Calculated properties

According to SevenNet-0 (machine-learned potential), Al7P2As3Bi2 (No. 160) ((0001) biaxial strain, ε = -0.8%) has an E_strain of 0.887 meV atom⁻¹ and an average of the two in-plane principal stresses (tension taken as positive) of -0.729 GPa.

According to DFT-PBEsol, the rubidium iron gallium fluoride RbFeGaF6 (No. 149) (+1.2% [0001]/[1-100] shear strain) (remark: doubtful: the cells may differ in a second way, such as a distortion that only some of them made, so their differences needn't come from the stated change) has an E_strain of 0.067 meV atom⁻¹.

At the MACE-MPA-0 (machine-learned potential) level, Mg3BN3 (No. 123) ((001) biaxial strain, ε = -2%) shows an E_strain of 5.670 meV atom⁻¹ and an average of the two in-plane principal stresses (tension taken as positive) of -4.345 GPa.

According to DFT-r2SCAN, BaSrZrTiO6 (F-43m) (+3% uniaxial strain along [001]) has an E_strain of 9.348 meV atom⁻¹ and a uniaxial tensile stress (negative in compression) of 7.347 GPa.

At the SevenNet-0 (machine-learned potential) level, K2BaPtO4 (I-4m2) (-2% biaxial strain in the (001) plane) shows an E_strain of 7.490 meV atom⁻¹ and an average of the two in-plane principal stresses (tension taken as positive) of -3.338 GPa.

At the r2SCAN+rVV10 level, C14H12N2O4 (No. 2) ((001) biaxial strain, ε = -1.6%) shows an E_strain of 0.223 meV atom⁻¹ and an average of the two in-plane principal stresses (tension taken as positive) of -0.152 GPa.

According to EAM (force field), AgCu intermetallic (No. 123) (uniaxial [100] strain of -1%) has an E_strain of 0.950 meV atom⁻¹ and a uniaxial tensile stress (negative in compression) of -2.122 GPa.

At the DFT-HSE06 level, Zr2Ir3CuSi4 (P-4m2) (+2% biaxial strain in the (001) plane) (remark: doubtful) shows an E_strain of 5.549 meV atom⁻¹.

At the PET-OMat-S (machine-learned potential) level, Ag4Mg5Tl intermetallic (No. 123) (+4.5% (001) biaxial strain, out-of-plane dimension fixed) shows an E_strain of 26.32 meV atom⁻¹ and an average of the two in-plane principal stresses (tension taken as positive) of 4.271 GPa.

According to PET-OMat-S (machine-learned potential), NaGaBi intermetallic (No. 12) (+3.6% [100]/[010] shear strain) (remark: doubtful: it relaxed to a cell whose proportions differ from the given one's by over 8%) has an E_strain of 0.779 meV atom⁻¹ and a τ of 0.238 GPa.

According to DFT-r2SCAN, K2PdHg2Cl8 (C2/m) (+1.5% biaxial strain in the (100) plane) has an E_strain of 0.584 meV atom⁻¹ and an average of the two in-plane principal stresses (tension taken as positive) of 0.382 GPa.

At the SevenNet-l3i5 (machine-learned potential) level, SnCdP2 chalcopyrite ((001) biaxial strain, ε = +1.5%) shows an E_strain of 2.581 meV atom⁻¹ and an average of the two in-plane principal stresses (tension taken as positive) of 1.035 GPa.

At the DFT-r2SCAN level, LaTaO4 (Cmc21) (+3% uniaxial strain along [100]) shows an E_strain of 11.77 meV atom⁻¹ and a uniaxial tensile stress (negative in compression) of 9.236 GPa.

At the PET-OMAD-S (machine-learned potential) level, BaCaBiBr (R-3m) (-3% uniaxial strain along [1-100]) shows an E_strain of 2.555 meV atom⁻¹ and a uniaxial tensile stress (negative in compression) of -0.750 GPa.

According to DFT-PBEsol, BaScAuTe3 (Cmcm) (-1.6% biaxial strain in the (001) plane) has an E_strain of 4.834 meV atom⁻¹ and an average of the two in-plane principal stresses (tension taken as positive) of -1.723 GPa.

According to PET-OMAD-S (machine-learned potential), MgPd3Cu2 intermetallic (No. 164) ((10-10) biaxial strain, ε = +4.5%) has an E_strain of 31.85 meV atom⁻¹ and an average of the two in-plane principal stresses (tension taken as positive) of 7.887 GPa.

According to DFT (LDA), graphite (C) (No. 194) (+1.5% [11-20]/[0001] shear strain) has an E_strain of 0.033 meV atom⁻¹ and a τ of 0.084 GPa.

At the CHGNet 0.3.0+D3(BJ) (machine-learned potential) level, Bi2Se2Te (No. 160) ((0001) biaxial strain, ε = +2%) (remark: doubtful: it relaxed to a cell whose proportions differ from the given one's by over 8%) shows an E_strain of 1.147 meV atom⁻¹ and an average of the two in-plane principal stresses (tension taken as positive) of 0.302 GPa.

According to DFT-r2SCAN, Pb2Hf7O16 (R-3) (+1.8% shear strain between [1-100] and [0001]) has an E_strain of 1.267 meV atom⁻¹ and a τ of 1.784 GPa.

According to MEAM (force field), r-Al2Ti ((001) biaxial strain, ε = +1%) has an E_strain of 2.072 meV atom⁻¹ and an average of the two in-plane principal stresses (tension taken as positive) of 1.984 GPa.

At the PET-OMat-S+D3(BJ) (machine-learned potential) level, KPF6 (No. 148) (+3.6% [0001]/[11-20] shear strain) shows an E_strain of 0.416 meV atom⁻¹ and a τ of 0.292 GPa.

According to PET-OMat-S (machine-learned potential), the lutetium tantalum oxide Lu6TaO12 (No. 148) ((0001) biaxial strain, ε = -2%) has an E_strain of 10.79 meV atom⁻¹ and an average of the two in-plane principal stresses (tension taken as positive) of -6.995 GPa.

According to MACE-MPA-0 (machine-learned potential), MnFe2PtNi2 (P4mm) (-1% biaxial strain in the (001) plane) has an E_strain of 1.224 meV atom⁻¹ and an average of the two in-plane principal stresses (tension taken as positive) of -1.579 GPa.

At the DFT-r2SCAN level, Al2Cd2SiGeO8F2 (No. 5) (uniaxial [010] strain of -2.4%) shows an E_strain of 5.122 meV atom⁻¹ and a uniaxial tensile stress (negative in compression) of -6.259 GPa.

According to MACE-MPA-0 (machine-learned potential), HfTiAu8Zn6 (Cmmm) (+2.4% uniaxial strain along [100], other dimensions held) has an E_strain of 3.738 meV atom⁻¹ and a uniaxial tensile stress (negative in compression) of 2.860 GPa.

At the PET-OMat-S (machine-learned potential) level, Li2CN2 (I4/mmm) (+1% biaxial strain in the (001) plane, other dimensions held) shows an E_strain of 0.689 meV atom⁻¹ and an average of the two in-plane principal stresses (tension taken as positive) of 0.903 GPa.

At the DFT-r2SCAN level, Mg2SiGeO6 (P1) (-0.75% uniaxial strain along [001]) shows an E_strain of 0.143 meV atom⁻¹ and a uniaxial tensile stress (negative in compression) of -0.891 GPa.

According to PET-OMat-S (machine-learned potential), Ru2Co11NiZn2 intermetallic (No. 139) (+2% (001) biaxial strain, out-of-plane dimension fixed) has an E_strain of 8.395 meV atom⁻¹ and an average of the two in-plane principal stresses (tension taken as positive) of 5.690 GPa.

At the DFT-PBEsol level, GaCdAgTe2Se (No. 9) ((100) biaxial strain, ε = -3%) shows an E_strain of 14.11 meV atom⁻¹ and an average of the two in-plane principal stresses (tension taken as positive) of -2.525 GPa.

At the DFT-r2SCAN level, Cd3STe2 (Imm2) (-2% biaxial strain in the (001) plane) shows an E_strain of 3.773 meV atom⁻¹ and an average of the two in-plane principal stresses (tension taken as positive) of -0.894 GPa.

At the EAM (force field) level, Co2PtNi (Amm2) (-4.5% biaxial strain in the (100) plane) shows an E_strain of 58.76 meV atom⁻¹ and an average of the two in-plane principal stresses (tension taken as positive) of -20.11 GPa.

At the PET-OMat-S (machine-learned potential) level, Sc5Ag4Al intermetallic (No. 123) ((100) biaxial strain, ε = -0.75%) shows an E_strain of 0.367 meV atom⁻¹ and an average of the two in-plane principal stresses (tension taken as positive) of -0.383 GPa.